According to r2SCAN, YCu3O6H6Cl3 (P-3m1) has a 298 K rms displacement ⟨u_c²⟩^(1/2) of hydrogen atoms of 0.123 Å, an rms vibrational amplitude of hydrogen in a direction perpendicular to c at 298 K of 0.180 Å, a 298 K rms displacement ⟨u_c²⟩^(1/2) of chlorine atoms of 0.105 Å and an rms vibrational amplitude of chlorine in a direction perpendicular to c at 298 K of 0.155 Å.

At the r2SCAN level, AcYO2Se (P4mm) shows a 298 K rms displacement ⟨u_c²⟩^(1/2) of yttrium atoms of 0.088 Å, an rms vibrational amplitude of yttrium in a direction perpendicular to c at 298 K of 0.072 Å, a 298 K rms displacement ⟨u_c²⟩^(1/2) of actinium atoms of 0.092 Å, an rms vibrational amplitude of actinium in a direction perpendicular to c at 298 K of 0.074 Å, a 298 K rms displacement ⟨u_c²⟩^(1/2) of oxygen atoms of 0.105 Å and an rms vibrational amplitude of oxygen in a direction perpendicular to c at 298 K of 0.082 Å.

According to r2SCAN+U, NiSiO3 (C2/c) has a √⟨u_a²⟩ of Ni at 298 K of 0.075 Å, an rms displacement u_rms of Ni along [010] at T = 298 K of 0.074 Å, a 298 K rms displacement ⟨u_c²⟩^(1/2) of nickel atoms of 0.066 Å, a √⟨u_a²⟩ of Si at 298 K of 0.062 Å, an rms displacement u_rms of Si along [010] at T = 298 K of 0.069 Å and a 298 K rms displacement ⟨u_c²⟩^(1/2) of silicon atoms of 0.062 Å.

According to r2SCAN, NaZnHSe (R-3m) has a 298 K rms displacement ⟨u_c²⟩^(1/2) of sodium atoms of 0.167 Å, an rms vibrational amplitude of sodium in a direction perpendicular to c at 298 K of 0.151 Å, a 298 K rms displacement ⟨u_c²⟩^(1/2) of zinc atoms of 0.122 Å, an rms vibrational amplitude of zinc in a direction perpendicular to c at 298 K of 0.120 Å, a 298 K rms displacement ⟨u_c²⟩^(1/2) of hydrogen atoms of 0.150 Å and an rms vibrational amplitude of hydrogen in a direction perpendicular to c at 298 K of 0.204 Å.

According to r2SCAN, Ba4B2ON4 (Cmce) has a √⟨u_a²⟩ of Ba at 298 K of 0.109 Å, an rms displacement u_rms of Ba along [010] at T = 298 K of 0.106 Å, a 298 K rms displacement ⟨u_c²⟩^(1/2) of barium atoms of 0.106 Å, a √⟨u_a²⟩ of B at 298 K of 0.095 Å, an rms displacement u_rms of B along [010] at T = 298 K of 0.109 Å and a 298 K rms displacement ⟨u_c²⟩^(1/2) of boron atoms of 0.108 Å.

At the r2SCAN+rVV10 level, C8H10CoN4O6S2 (P-1) shows a √⟨u_a²⟩ of H at 298 K of 0.178 Å, an rms displacement u_rms of H along [010] at T = 298 K of 0.175 Å, a 298 K rms displacement ⟨u_c²⟩^(1/2) of hydrogen atoms of 0.145 Å, a √⟨u_a²⟩ of S at 298 K of 0.125 Å, an rms displacement u_rms of S along [010] at T = 298 K of 0.137 Å and a 298 K rms displacement ⟨u_c²⟩^(1/2) of sulfur atoms of 0.094 Å.

At the r2SCAN level, CuZn2P2O8 (P-1) shows a √⟨u_a²⟩ of Cu at 298 K of 0.067 Å, an rms displacement u_rms of Cu along [010] at T = 298 K of 0.079 Å, a 298 K rms displacement ⟨u_c²⟩^(1/2) of copper atoms of 0.098 Å, a √⟨u_a²⟩ of Zn at 298 K of 0.086 Å, an rms displacement u_rms of Zn along [010] at T = 298 K of 0.086 Å and a 298 K rms displacement ⟨u_c²⟩^(1/2) of zinc atoms of 0.088 Å.

At the r2SCAN level, Ga2CaAs2 (P63/mmc) shows a 298 K rms displacement ⟨u_c²⟩^(1/2) of calcium atoms of 0.106 Å, an rms vibrational amplitude of calcium in a direction perpendicular to c at 298 K of 0.097 Å, a 298 K rms displacement ⟨u_c²⟩^(1/2) of gallium atoms of 0.093 Å, an rms vibrational amplitude of gallium in a direction perpendicular to c at 298 K of 0.095 Å, a 298 K rms displacement ⟨u_c²⟩^(1/2) of arsenic atoms of 0.093 Å and an rms vibrational amplitude of arsenic in a direction perpendicular to c at 298 K of 0.085 Å.

According to r2SCAN+U, perovskite CrMn2SbO6 has a √⟨u_a²⟩ of Mn at 298 K of 0.079 Å, an rms displacement u_rms of Mn along [010] at T = 298 K of 0.076 Å, a 298 K rms displacement ⟨u_c²⟩^(1/2) of manganese atoms of 0.086 Å, a √⟨u_a²⟩ of Cr at 298 K of 0.055 Å, an rms displacement u_rms of Cr along [010] at T = 298 K of 0.054 Å and a 298 K rms displacement ⟨u_c²⟩^(1/2) of chromium atoms of 0.055 Å.

At the r2SCAN level, Y2O2Te (Fddd) shows a √⟨u_a²⟩ of Te at 298 K of 0.105 Å, an rms displacement u_rms of Te along [010] at T = 298 K of 0.078 Å and a 298 K rms displacement ⟨u_c²⟩^(1/2) of tellurium atoms of 0.082 Å.

At the r2SCAN level, Ca3VN3 (Cmcm) shows a √⟨u_a²⟩ of N at 298 K of 0.082 Å, an rms displacement u_rms of N along [010] at T = 298 K of 0.085 Å and a 298 K rms displacement ⟨u_c²⟩^(1/2) of nitrogen atoms of 0.091 Å.

According to r2SCAN+rVV10, PtP2O6F2 (P-3) has a 298 K rms displacement ⟨u_c²⟩^(1/2) of fluorine atoms of 0.093 Å and an rms vibrational amplitude of fluorine in a direction perpendicular to c at 298 K of 0.125 Å.

At the r2SCAN+rVV10 level, CaAl2Se4 (Cccm) shows a √⟨u_a²⟩ of Se at 298 K of 0.095 Å, an rms displacement u_rms of Se along [010] at T = 298 K of 0.109 Å and a 298 K rms displacement ⟨u_c²⟩^(1/2) of selenium atoms of 0.109 Å.

According to r2SCAN+rVV10, Al5AgSe8 (P-42m) has a 298 K rms displacement ⟨u_c²⟩^(1/2) of silver atoms of 0.144 Å, an rms vibrational amplitude of silver in a direction perpendicular to c at 298 K of 0.169 Å, a 298 K rms displacement ⟨u_c²⟩^(1/2) of aluminum atoms of 0.110 Å, an rms vibrational amplitude of aluminum in a direction perpendicular to c at 298 K of 0.102 Å, a 298 K rms displacement ⟨u_c²⟩^(1/2) of selenium atoms of 0.106 Å and an rms vibrational amplitude of selenium in a direction perpendicular to c at 298 K of 0.107 Å.

According to r2SCAN+rVV10, Sc4Te5S (C2/m) has a √⟨u_a²⟩ of Sc at 298 K of 0.100 Å, an rms displacement u_rms of Sc along [010] at T = 298 K of 0.102 Å, a 298 K rms displacement ⟨u_c²⟩^(1/2) of scandium atoms of 0.107 Å, a √⟨u_a²⟩ of Te at 298 K of 0.105 Å, an rms displacement u_rms of Te along [010] at T = 298 K of 0.099 Å and a 298 K rms displacement ⟨u_c²⟩^(1/2) of tellurium atoms of 0.098 Å.

At the r2SCAN+rVV10 level, Sr2Ca2BiSbO (I4mm) shows a 298 K rms displacement ⟨u_c²⟩^(1/2) of strontium atoms of 0.106 Å, an rms vibrational amplitude of strontium in a direction perpendicular to c at 298 K of 0.100 Å, a 298 K rms displacement ⟨u_c²⟩^(1/2) of calcium atoms of 0.098 Å, an rms vibrational amplitude of calcium in a direction perpendicular to c at 298 K of 0.089 Å, a 298 K rms displacement ⟨u_c²⟩^(1/2) of bismuth atoms of 0.089 Å and an rms vibrational amplitude of bismuth in a direction perpendicular to c at 298 K of 0.091 Å.